PBEsol+U predicts that tetragonal KMnF3 [I4/mcm] (-3% strain applied along the [001] axis) (remark: not the ground state) has a magnetic moment per atom of 1.00 μ_B/atom.
SevenNet-0 (machine-learned potential) predicts that Ga4Al3P3As4 [Imm2] has a θD from the mean sound velocity of 332.7 K.